Simulation summary

Within r2SCAN, Sn on Ta's site in amorphous Ta4N (mean over sites) (remark: a learned potential made the glass) is found to have a net Bader charge of Sn of -0.53 e, a Sn Bader volume of 21.2 Å^3, a magnetic moment on Sn of 0 μB and a shortest Sn–X distance (X = any atom) of 2.61 angstrom.
Ni-site Sn in amorphous Ni50Ta50 (unweighted average over sites) was studied in r2SCAN (remark: a learned potential made the glass), where its net Bader charge of Sn equals -0.34 e, its Sn Bader volume equals 18.2 Å^3, its magnetic moment on Sn equals 0 μB and its shortest Sn–X distance (X = any atom) equals 2.43 angstrom.
Sn migration by the interstitial mechanism in TiSi [Pnma] (axes b < c < a) was studied in r2SCAN, where its Bader charge of Sn in the lowest-energy configuration equals -0.90 e, its local magnetic moment on Sn in the most stable configuration equals 0 μB, its defect-induced volume change upon relaxation, lowest-energy state equals 28.3 Å^3, its shortest Sn-Si distance in the lowest-energy state equals 2.55 angstrom and its shortest Sn-Ti distance in the lowest-energy state equals 2.64 angstrom.